DFT results

DFT (r2SCAN) run on ScZrAu2 [Pm] finished: enthalpy of formation = -0.72 eV atom⁻¹